First-principles data

formula  symmetry  system  functional  remark  result
Hf6MoAl  I4/mmm  (100) surface, 11.3 Å film  r2SCAN+rVV10+SOC  doubtful: it includes the strain energy of another functional's geometry  surface energy σ 2.11 J m⁻²
CuAg3  -  (110) slab, thickness ≈ 8 Å, indexed as {100} in the underlying cubic cell, Cd substituted for the outermost Ag  GGA-PBEsol  doubtful  work function Φ 4.19 eV
CdZnSSe  Pmn21  (110) surface, 14.0 Å film  r2SCAN+SOC  doubtful: it includes the strain energy of another functional's geometry  surface energy σ 0.39 J m⁻²
Cu6YGe2  P4/mmm  neutral hydrogen in an interstitial position (H_i), vs. pure elements, 36 atoms/cell  r²SCAN  -  formation energy E_f 0.18 eV
CrSbSe  P213  neutral Se-on-Cr antisite, 24-atom cell  LDA  doubtful: the moment doesn't fit the electron count, so bands are partly filled on this k-mesh  calculated largest eigenvalue gap in the neighborhood of the Fermi level 0.455 eV; calculated gap between the highest occupied and lowest unoccupied levels 0.000 eV
Al3MoNb12  Pmmm  substitutional gallium on the aluminum site (GaAl) (site 1 of 2), 1/6 substitution  PET-OMat-S (machine-learned potential)  -  substitution energy E_sub -0.01 eV
Pt4Ca3Si2  C2/m  neutral platinum vacancy (VPt) (9-fold site), vs. pure elements, 27 atoms/cell  AM05  doubtful: it includes the strain energy of another functional's geometry  formation energy E_f 1.70 eV
TiCu2Li2S4  I-42m  (001) face, 16.8 Å thick layer  HISS  -  ionization energy 4.81 eV